Calculated properties

crystal & method & E − E_start [eV] \\
\hline
Si: the Si(001) surface with 1 C and 2 O added, structure b9dd57 & r2SCAN meta-GGA & -0.44 \\
HfO2: monoclinic HfO2 with 1 N, 1 Si and 1 H added, and 1 O removed, in charge state +2, structure f1382e & r2SCAN meta-GGA & -0.67 \\
Ru: the Ru(0001) surface with 1 F and 2 Ru added, structure 1f4048 & r2SCAN meta-GGA & -0.63 \\